r2SCAN meta-GGA predicts that W4Ag3 (space group Fmm2) (-3% uniaxial strain along [001]) has a volume of 16 Å³/atom.
DFT (PBE) predicts that RuIr2Co (space group C2/m) (-0.8% biaxial strain in the (001) plane) has a volume of 13 Å³/atom.
DFT (PBE) predicts that LiZrTa (space group P63/mmc) has a volume of 18 Å³/atom.
DFT (PBEsol) predicts that Co2CuAl (space group P4/mmm) has a volume of 11 Å³/atom.